| crystal | symmetry | case | method | remark | result |
|---|---|---|---|---|---|
| La/Mo co-doped tetragonal ZrO2 (P42/nmc) with 12.5% La and 6.25% Mo on the cation sites | - | zero external stress, random alloy modelled by one Zr26La4Mo2O64 SQS | r2SCAN+rVV10 | the tetragonal cell is distorted, and is tetragonal only on average | theoretical density 6.090 g cm⁻³; effective polar phonon frequency ω_eff 207 1/cm |
| α-AlF3(01-12) (CN = 5 site) | - | ligand transfer F* + B(CH3)3 → CH3* + BF(CH3)2, which hands CH3 to a top Al atom (originally bonded to 5 F), surface area of 1.92 nm² per cell | r2SCAN+rVV10 | - | zero-point correction to the activation barrier from the adsorbed state -0.03 eV; ΔZPE‡ (separated reactants → TS) 0.00 eV; ZPVE correction to the adsorption energy before reaction 0.03 eV; ΔZPE of reaction (separated reactants → separated products) -0.01 eV |
| (100)-oriented CaO with a clean surface | - | reaction CaCl2(py)* + pyridine(g) → CaCl2(py)2* (py = pyridine) at a top Ca atom (originally bonded to 5 O), surface area of 1.37 nm² per cell | rev-vdW-DF2//r2SCAN+rVV10 | not checked against measurements; a state may be metastable; crowded by its periodic images | ligand uptake energy (negative = exothermic) -0.07 eV |
| molybdenum disilicide | I4/mmm, No. 139 | Sc replacing Mo (Sc(Mo)) | RPBE on r2SCAN geometries | not checked against measurements; may not be converged with the cell's size | dissolution energy of Sc with elemental bulk Sc and Mo as reference states 1.66 eV |
| RhSi | Pnma | Y migration by the vacancy mechanism, on Rh's site, paired with a vacancy of Rh, axes b < a < c | PBEsol on r2SCAN geometries | not checked against measurements; may not be converged with the cell's size; the host rearranges differently round the pair and the lone vacancy | solute–vacancy binding enthalpy at 0 K (positive when the pair is bound) 1.51 eV |
| beta-gallium oxide | C2/m, No. 12 | Si-Li pair (Si(Ga)–Li(Ga)), charge 0, spin 1/2, on the Ga site with 4 O at a mean 1.84 Å and the Ga site with 4 O at a mean 1.84 Å, about C1 symmetry, nucleus: Si with 4 O at 1.60 to 1.67 Å, part of the defect, 4.64 Å from the atom with the most spin | DD-PBE0 on HSE06 geometries | the isotropic part lacks core polarization | isotropic hyperfine constant a(²⁹Si) 0.10 MHz; ²⁹Si anisotropic hyperfine parameter b (with A∥ = a + 2b) -0.13 MHz |
| conversion of adsorbed AlH3Cl and adsorbed RuCl3 into adsorbed RuHCl3 and adsorbed AlH2Cl on Al/Ru-terminated RuAl(110) | - | - | harmonic transition-state theory on r2SCAN+rVV10//rev-vdW-DF2 | the same calculation in rev-vdW-DF2 missed its lab check on barriers; the path may rise further; only an estimate, as no saddle converged; the slab's lower magnetic state isn't used | 200 °C forward rate constant per site at unit coverages, log10(k/s⁻¹) 10.0; 300 °C forward rate constant per site at unit coverages, log10(k/s⁻¹) 10.5; 400 °C forward rate constant per site at unit coverages, log10(k/s⁻¹) 10.9; 300 °C reverse rate constant per site at unit coverages, log10(k/s⁻¹) 0.2 |
| gas-phase ligand exchange Ru(CH3)Cp(CO)2 + Al(CH3)3 → Ru(CH3)2(CO)2 + Al(CH3)2Cp | - | - | transition-state theory with Eckart tunneling on ωB97M-V//ωB97X-D3(BJ) | not checked against measurements; in ωB97M-V at 300 °C it's limited by the products' separation, so only an upper bound | log10 of the ratio of reaction rate to collision rate at 100 °C in the high-pressure limit -27.9; log10 of the ratio of reaction rate to collision rate at 200 °C in the high-pressure limit -21.6; log10 of the ratio of reaction rate to collision rate at 300 °C in the high-pressure limit -17.6; log10 of the ratio of reaction rate to collision rate at 400 °C in the high-pressure limit -15.0 |
| interstitial Cl in a non-crystalline In-Ga-Zn mixed oxide (In:Ga:Zn = 4:2:3 by moles of metal) | - | at a site where it rests at charge -1 as a chloride ion, with Cl bonded to Zn at 2.62 Å, In at 2.71 Å, Zn at 2.78 Å, In at 2.82 Å, In at 2.82 Å, Fermi level at the conduction band minimum, against ½Cl2 | HSE06 | a learned potential made the glass; not checked against measurements; one site in one model; includes a lasting rearrangement of the glass | E_form, charge state -1 -1.37 eV |
| cubic strontium titanate | Pm-3m, No. 221 | Er replacing Ti (Er(Ti)), chemical potentials referenced to the elemental phases | rev-vdW-DF2 with HSE06 band edges | the guest's 4f shell is frozen; not checked against measurements | E_form (EF at midgap) 2.08 eV; q minimizing the formation energy E_f(q) at EF = Eg/2 above the VBM -1 e |
| pristine Al(111) | - | Zn atom (bonded to 7 Al of the surface) of the adsorbed product of the step ZnEt* → Zn* + Et* (earlier: ZnEt2 dissociates at its bond to Et), surface coverage 0.91 nm⁻² | PBEsol ΔSCF on r2SCAN+rVV10 geometries | not checked against measurements; the product may have lower forms | work-function-corrected Zn 2p3/2 core-level shift relative to Zn bonded to 2 C in gaseous ZnEt2 (adsorbate-free surface Φ added) -2.64 eV |
| interstitial hydrogen in amorphous indium yttrium oxide (In:Y = 5:1) | - | - | HSE06 | a learned potential made the glass; not checked against measurements | std. dev. over sites of the lowest single-hop barrier for the proton to move to another O, charge +1 0.25 eV |
| gaseous RuO(CH3)Cp(CO) | - | - | PBE0-D3(BJ)//ωB97X-D3(BJ) | the singlet is spin-contaminated, so the true gap may be twice this | relative energy of the singlet (triplet taken as zero) 11.0 kJ mol⁻¹ |
| Hf0.25Zr0.75O2:Sr (Pca2₁, 6.25% cation-site substitution, 3.12% of O sites vacant for charge balance) | - | zero external stress, random alloy modelled by one Zr23Hf7Sr2O62 SQS | HSE06 | not checked against measurements | bulk modulus K (VRH) 190 GPa; shear modulus G (VRH) 93 GPa |
| Si dangling bond (backed by three Si) with added H near the interface of HfO2/SiO2 on Si(001) | - | in the silicon layer, 0.7 Å away from interface 4 with SiO2, bottom (001) face | HSE06 | one site in one model; a lower structure may be missing; this method missed its lab check | binding energy of H relative to a free H atom (positive if bound), charge state 0 before and after binding 3.30 eV; binding energy referenced to a single H atom in vacuum (p-type limit with EF at the Si VBM, positive for exothermic binding) 3.30 eV; BE relative to gas-phase atomic H (EF = (EC + EV)/2 of Si, positive = favorable binding) 3.30 eV; energy required to remove H as a free atom with EF at the bottom of the Si conduction band 2.95 eV |
| *SiH4 → *SiH3 + *H on Mo(110) predosed with iodine to 6.2 atoms nm⁻² | - | in-plane cell area 1.12 nm² | r2SCAN+rVV10//rev-vdW-DF2 | not checked against measurements; the layer rearranges into a higher form than its reference, and a lower one may exist; it may split as it lands; an adsorbed state may be short-lived | ΔE_rxn (species adsorbed separately) -1.08 eV |
| mono-H diamond(100)-(2×1), one H per dimer atom | - | etch step (*C)2CH2 + H(g) → (*C)CH3 + *C• (H• breaking the C-C back bond; once the site has reacted with 1 H2), surface area of 1.01 nm² per cell | transition-state theory on rev-vdW-DF2//r2SCAN+rVV10 | r2SCAN+rVV10 missed its lab check on barriers; semilocal DFT tends to lower or remove radicals' barriers | log10 of the pseudo-first-order rate constant in s⁻¹ per free site, from the gas at 1 Torr and 25 °C -16.1; log10 of the pseudo-first-order rate constant in s⁻¹ per free site, from the gas at 1 Torr and 250 °C -7.1; log10 of the pseudo-first-order rate constant in s⁻¹ per free site, from the gas at 1 Torr and 600 °C -2.3 |
| aluminum nitride | - | vacancy-Zr pair (V(Al)–Zr(Al)), charge +1, spin 3/2, about Cs symmetry, nucleus: N with 2 Al at 1.84 to 1.85 Å and 1 Zr at 1.96 Å, 3.27 Å from the atom with the most spin | r2SCAN on HSE06 geometries | the ground state is unsure | site spin magnetisation (Voronoi-cell integration) 0.185 electrons |
| inward N diffusion at stepped Rh(211) | - | 7 N adatoms per cell (9.9 per nm²), the least tightly bound one going from its lowest-energy adsorbed state to its lowest-energy absorbed state up to 2.15 Å deep, the rest staying on the surface | BEEF-vdW on rescaled rev-vdW-DF2 geometries | not checked against measurements; metastable, as a structure with two adatoms bonded lies lower; a whole plane shifted sideways, so it may depend on the slab's size | overall activation energy (no ZPE) 0.83 eV |
| In-Zn-O in the amorphous phase (In:Zn at. ratio 1:2) | - | O atom (bonded to 1 In and 3 Zn at 1.94 to 2.15 Å), melt-quench model no. 3, without defects | LAK on r2SCAN geometries | such values missed their lab check; a learned potential made the glass | ¹⁷O C_Q -2.18 MHz |
| clean amorphous InGaZnO4 surface | - | F atom (in ClF2; bonded to Cl) of reacted ClF3 (split into ClF2 (on In and O) and F (on Zn)), surface coverage 0.86 nm⁻² | PBEsol ΔSCF on r2SCAN+rVV10 geometries | not checked against measurements; one small patch, and a learned potential made the glass; other products may be lower; less sure, as electrons probably drifted into a level that the hole pulls down | ΔBE F 1s vs. gaseous ClF3 reference averaged over 3 F atoms bonded to Cl -1.19 eV |
| 3C-SiC | F-43m | Cr on Si's site, 3C polytype, charge +1, spin 1/2, about D2d symmetry, nucleus: Si with 4 C at 1.88 to 1.89 Å, 4.36 Å from the atom with the most spin, mean of 4 alike | HSE06 | the isotropic part lacks core polarization | ²⁹Si A-tensor principal component of least magnitude -0.54 MHz; ²⁹Si principal hyperfine coupling constant (intermediate in magnitude) -0.58 MHz; largest-magnitude principal component of A(²⁹Si) -1.26 MHz |
| SiMe3Cl adsorbed on fluorinated bixbyite Y2O3(111), with 9.3 F per nm² | - | coverage 0.52 per nm², intact | ωB97M-V//r2SCAN+rVV10 | not checked against measurements; one of several forms of this termination; at best metastable, as a reacted form is lower in r2SCAN+rVV10 | adsorption energy, negative when adsorption is favourable -0.64 eV |
| HZO | Pc, No. 7 | H-Sr pair (H(i)–Sr(Hf)), polar orthorhombic phase, Hf and Zr in alternate (001) planes, charge 0, spin 1/2, about C1 symmetry, nucleus: Zr with 7 O at 2.02 to 2.29 Å, 4.02 Å from the atom with the most spin | DD-PBE0 on HSE06 geometries | this charge is never the stable one; the isotropic part is numerically unsure by about 3 MHz; the isotropic part lacks core polarization | ⁹¹Zr isotropic hyperfine coupling constant -16.0 MHz |
| bare Si0.75Ge0.25(001)-2×1 | - | band of the scissor of AsH2 bonded to Si (one mode per cell) at the reacting site after the step AsH3(g) → AsH2* + H* (at the two atoms of one dimer (bare Si and bare Si)), in-plane cell area of 2.4 nm² | r2SCAN+rVV10 | not checked against measurements; the product may have lower forms | IR intensity per cell with the field normal to the surface 1.0 km/mol |
| zero-bias MIM junction of FE Hf0.5Zr0.5O2(001) (Pca2_1) with Mo(110) on both sides | - | t = 8 cation planes, ordered alloy, bcc Mo lattice-matched to the film by strain, abrupt single-domain model, P counted from cubic fluorite and pointing bottom to top, interstitial O between planes 4 and 5 (cation planes, from the bottom), one per 79 Å² of interface, uncharged cell | LDA on r2SCAN+rVV10 geometries | not checked against measurements | energy to add one O relative to O2 at 0 K, uncorrected 0.89 eV |
| N vacancy near the pseudomorphic Al0.5Ga0.5N/GaN(0001) interface | - | 1.6 Å into the GaN from interface 1, the Ga face, (0001), of GaN against Al0.5Ga0.5N, total charge +2, reaction: H in the N vacancy → the vacancy + H on a nearby anion | r2SCAN + transition-state theory with a kT/h prefactor | one path at one site in one model; not checked against measurements | common logarithm of the forward rate coefficient in s⁻¹, with zero-point correction, at 125 °C -16.1; common logarithm of the forward rate coefficient in s⁻¹, with zero-point correction, at 400 °C -4.0; log10 of the ZPE-corrected reverse rate constant in s⁻¹ at 125 °C 3.5; log10 of the ZPE-corrected reverse rate constant in s⁻¹ at 400 °C 7.6 |
| ZrO2:Sr (Pca2₁, 6.25% cation-site substitution, 3.12% of O sites vacant for charge balance) | - | polar-phase (111) in-plane lattice, ε∥ = -2%, this phase in its lowest-energy epitaxial orientation, single quasirandom Zr30Sr2O62 supercell | r2SCAN+rVV10 | - | volume per cation 33.82 Å³; mean biaxial stress (tension positive) -6.7 GPa |
| the reaction AlH(CH3)2* → AlH(CH3)* + CH3* on Al/Ni-terminated NiAl(110) precovered with 2.4 acac per nm² | - | 1.64 nm² cell, acac: acetylacetonate | harmonic transition-state theory on rev-vdW-DF2 | this method missed its lab check on clean surfaces' barriers | 300 °C reverse rate constant per site at unit coverages, log10(k/s⁻¹) 5.4; log10 γ (reaction probability per gas-phase collision with the surface, no blocking by the layer, 300 °C) 0.0 |
| TaI5 adsorbed on Si-terminated TaSi2(10-12) precovered with 3.9 N(CH3)2 per nm² | - | 1.53 nm² cell | optB88-vdW//rev-vdW-DF2 | the same calculation in rev-vdW-DF2 missed its lab check on clean surfaces; an adsorbed state may be short-lived; it may split as it lands; it binds differently on the clean surface | E_ads − E_ads(clean surface), positive if weaker 1.50 eV |
| amorphous In-Ga-Zn oxide (In:Ga:Zn = 2:1:3) | - | O atom (neighbours Zn at 1.94 Å (which has 4 O), In at 2.14 Å (5 O), In at 2.18 Å (6 O), In at 2.32 Å (4 O); 3.45 Å from the defect) at an O vacancy holding one H (charge -1; as H on metal; the missing O was bonded to 2 In and 2 Zn; nearest metals Zn at 1.5 Å, In at 1.7 Å, Zn at 2.1 Å, In at 2.5 Å and In at 3.5 Å) | r2SCAN | not checked against measurements; a learned potential made the glass; it may ionize in a larger cell; metals trap two of the electrons, and in HSE06 such forms are almost never as stable as charge +1; without the cell's charged background, about 0.2 eV higher per unit of positive charge; with the core hole its sign may differ | initial-state contribution to the O 1s binding energy shift from the average over O atoms in the defect-free film 0.21 eV; initial-state contribution to the O 1s binding energy shift, referenced to the same atom with no defect present -0.56 eV |
| gaseous CuBr | - | name: copper monobromide | ωB97M-V//ωB97X-D3(BJ) | - | adiabatic electron affinity 1.31 eV |